Computed values

compound, space group, system, theory, remark, result, observed
Ti₅Si, "Cmmm, #65", "Mo incorporated on the Ti sublattice (site 1 of 3), site fraction 1/30", DFT (r2SCAN), -, substitution energy 0.38 eV, -
ruthenium monosulfide, -, "neutral S vacancy in a sheet, supercell of 36 atoms, under ruthenium-rich conditions", hybrid DFT (HSE06), doubtful: it includes the strain energy of another functional's geometry, E_form 3.88 eV, -
CsCdAs, -, "thin (100)-oriented layer, film thickness ~9 Å, plane indexed on the ordered lattice, Bi replacing the outermost As atoms", HISS, -, calculated lowest direct band-gap energy E_dir 0.747 eV, -
2H-ScCuO2, P63/mmc, "Cr substituting for Sc, 25% Cr", PBEsol+DMFT, -, largest long-lived d-shell local moment in the paramagnetic state 2.971 μB; largest equal-time local magnetic moment of any d shell 3.101 μB, -
MoRuAl, I4mm, "Hg substituting for Al, 1 in 9", optB88-vdW, -, density of states within about 0.4 eV of the Fermi energy 0.555 states/eV per atom, -
Rh₃NiPt₃, "Cmcm, #63", -, DFT-PBEsol, -, mean nearest-neighbour (NN) distance of platinum for a coordination number of 12 2.707 Å, -
ScMnGe, "I4/mmm, #139", "(001) surface plane, 13.4 Å thick film", DFT (LDA), doubtful: it includes the strain energy of another functional's geometry, surface energy per unit area 0.99 J/m², -
Ir₂Pt, "I4/mmm, #139", "(100) surface plane, 9.6 Å thick film", r2SCAN+SOC, -, surface energy per unit area 2.68 J/m², -
Mg₂Au₉Zn, "P4/mmm, #123", "Ga incorporated on the Au sublattice (site 1 of 4), site fraction 1/18", DFT (r2SCAN), doubtful, substitution energy 0.08 eV, -
IrCo₂, "P6̄m2, #187", -, SevenNet-l3i5 (machine-learned potential), not the ground state, Voigt–Reuss–Hill shear modulus 88.26 GPa; E_Hill 234.7 GPa; C11 365.1 GPa; C12 207.9 GPa; C13 129.1 GPa; C33 403.7 GPa, -
LaPt₂Ag₃, "P6/mmm, #191", "Sr incorporated on the La sublattice, site fraction 1/6", DFT-PBEsol, -, substitution energy 0.79 eV, -
Ag₅Cu₄, "P31m, #157", "neutral antisite Cu on the Ag sublattice (next to 6 Ag and 6 Cu), supercell of 27 atoms, under silver-rich conditions", hybrid DFT (HSE06), doubtful: it includes the strain energy of another functional's geometry, E_form -0.23 eV, -
Zn₅Te₃Se₂, "C2, #5", -, DD-RSH-CAM, -, calculated electronic band gap 2.55 eV, -
tin monoxide, -, "N incorporated on the O sublattice in a sheet, x_N = 12.5%", DFT (LDA), -, density of states within about 0.4 eV of the Fermi energy 0.246 states/eV per atom, -
K₂TlBr₃, "Immm, #71", "(010) surface plane, 16.3 Å thick film", PET-OMat-S (machine-learned potential), -, surface energy per unit area 0.08 J/m², -
La₂Cu₃GaGe₄, "P4̄m2, #115", "In incorporated on the Ge sublattice (site 1 of 3), site fraction 1/16", DFT (r2SCAN), -, a-axis lattice constant 4.269 Å; lattice parameter c 10.29 Å; average distance from the dopant site to its 4 nearest neighbors 2.598 Å; volumetric strain based on volume per atom 0.803 %, -
DyNiSi₂, "Cmcm, #63", "(001) surface plane, 3.9 Å thick film", DFT-PBEsol, not the ground state, E_vac − EF 4.17 eV, -
BaAu₂BiSb, "P4/nmm, #129", "(100) surface plane, 4.9 Å thick film", DFT (LDA), -, density of states within about 0.2 eV of the Fermi energy 0.302 states/eV per atom, -
AgCuO₂, "P2₁/c, #14", -, DFT-PBEsol, -, a-axis lattice constant 5.814 Å; b 3.262 Å; lattice parameter c 5.108 Å; density 7.394 g/cm3; mean NN distance 1.918 Å; conventional unit cell angle β 109.4 °, -
B11 TiAu, P4/nmm, "Cd substituting for Ti, 1 in 16", DFT (r2SCAN), -, density of states within about 0.4 eV of the Fermi energy 0.633 states/eV per atom, -
HfZr₂N₃, "P2₁/m, #11", -, MACE-MPA-0 (machine-learned potential), -, Voigt–Reuss–Hill shear modulus 130.1 GPa; E_Hill 333.9 GPa; Voigt-Reuss-Hill Poisson ratio ν_VRH 0.284; longitudinal acoustic velocity (polycrystalline average) 6.821 km/s; polycrystalline transverse sound velocity 3.748 km/s; Debye temperature ΘD from the average sound velocity 542.6 K, -
niobium(III) oxide, "C2/c, #15", -, AM05, -, density of states within about 0.4 eV of the Fermi energy 0.266 states/eV per atom, -
Ge2BiInTe5, P3m1, "neutral Ge-on-In antisite, 36-atom cell", r2SCAN+rVV10, -, density of states within about 0.4 eV of the Fermi energy 0.210 states/eV per atom, -
cadmium sulfide, "P4₂/mnm, #136", "(100) surface plane, 10.6 Å thick film", DFT-PBEsol, -, CBM depth below vacuum 4.46 eV, CdS (P63mc): electron affinity 4.5 eV (n-type)
MgNiSi, P4/nmm, "(100) surface, 5.8 Å film", MVS, -, E_vac − EF 4.40 eV, -
TaRh₆Pt₅, "Cmmm, #65", "neutral Rh vacancy (next to 7 Pt, 4 Rh and 1 Ta), 36-atom supercell, referenced to the pure elements", DFT (r2SCAN), -, E_form 1.69 eV, -
Y₃Zn, "Cmmm, #65", -, DFT (r2SCAN), -, bulk modulus B0 45 GPa, -
LaPtPdIn, "R3m, #160", "(112̄0) surface plane, 6.9 Å thick film", DFT-PBEsol, -, calculated electronic band gap 0.00 eV, -
SrZn3, Pmmn, "(100) surface, 10.7 Å film", DFT-PBEsol, -, calculated electronic band gap 0.00 eV, -
Hf₂PtS₄Se₂, "P3m1, #156", "neutral antisite Pt on the Hf sublattice (next to 6 S), supercell of 36 atoms", MN15, -, calculated widest DOS gap near the Fermi level EF 2.350 eV; calculated energy separation between the highest filled and lowest empty states 2.350 eV, -
NaAg₅As₂S₈, "Pm, #6", -, hybrid DFT (HSE06), -, strong-absorption onset (α = 10 μm⁻¹) 2.702 eV; optical reflectance for 589 nm light 23.22 %; refractive index at 589 nm 2.854; refractive index at 193 nm 2.078; Im(ñ) at 193 nm 1.158, -
Ca₂Pd₃Si, "R3̄m, #166", "neutral Ca vacancy, 24-atom supercell, referenced to the pure elements", PET-OMAD-S (machine-learned potential), -, E_form 1.67 eV, -